Simulation summary

Crystal, Space group, Functional, Remark, Compression modulus [GPa]
ordered Cd0.2Hg0.8Te, R3m, PET-MAD-S 1.6+D3(BJ) (machine-learned potential), -, 41
TaSiC2, P3m1, SevenNet-0 (machine-learned potential), -, 186
Y2Sc2InN5, R3m, PET-MAD-S 1.6 (machine-learned potential), -, 169
L12 Ni3Pt, Pm-3m, MACE-MPA-0 (machine-learned potential), -, 213
TiSiN2O, Cc, MACE-MPA-0 (machine-learned potential), -, 78
ordered Hf0.25Zr0.75N, P-6m2, PET-OMAD-S (machine-learned potential), -, 230
NiCo2Fe3, P4/mmm, MEAM (force field), -, 201
Sb3AsP4, P1, PET-MAD-S 1.6+D3(BJ) (machine-learned potential), doubtful: it relaxed to a cell whose proportions differ from the given one's by over 8%, 27
Nb12Al2GaSn, Fm-3, PET-MAD-S 1.6 (machine-learned potential), -, 132
ordered ScTa0.5Nb0.5O4, P2, MACE-MPA-0 (machine-learned potential), -, 162
ordered Mg0.75Cd0.25O, P-43m, MACE-MPA-0+D3(BJ) (machine-learned potential), -, 107
Ti2HfN3, R32, SevenNet-0 (machine-learned potential), -, 278
CsCl-type LiAg, Pm-3m, DFT (PBE), -, 43
ordered Ba0.25Sr0.75, Fm-3m, DFT (r2SCAN), -, 11
Zn3CdSn2O8, Pm, MACE-MPA-0 (machine-learned potential), -, 132
SnCdPbSe3, Cm, PET-OMat-S (machine-learned potential), -, 35
Ca2CrWO8, I-4m2, DFT (PBE), -, 70
Ge5C3, P-43m, DFT (LDA), -, 146
ordered WS1.25Se0.25Te0.5, Cm, PET-OMat-S+D3(BJ) (machine-learned potential), -, 58
TaFeBa2O6, P4/mmm, SevenNet-l3i5 (machine-learned potential), -, 144
In3Al2ScN6, Cm, DFT (PBEsol), -, 155
TaHfC2, P4/mmm, DFT (PBEsol), -, 301
TiSiO4, Pmc21, SevenNet-l3i5 (machine-learned potential), -, 17
ordered GaP0.4As0.6, Imm2, DFT (PBEsol), -, 75
AuPt, P4/mmm, DFT (r2SCAN), -, 208
ordered LiTa0.5Nb0.5O3, R3, DFT (PBE), -, 115
Ti2PbSrO6, Fm-3m, DFT (PBE), -, 171
HfSeS, Cm, PET-OMat-S+D3(BJ) (machine-learned potential), -, 40
Y3ScCu4, Im-3m, PET-OMAD-S (machine-learned potential), -, 76
Al6Ag, R-3, EAM (force field), -, 89
ordered Zn0.75Cd0.25Se, I-42m, PBE+D3(BJ), -, 30
ReMo3S8, Pmm2, GFN1-xTB (tight binding), doubtful: it relaxed to a cell whose proportions differ from the given one's by over 8%, 52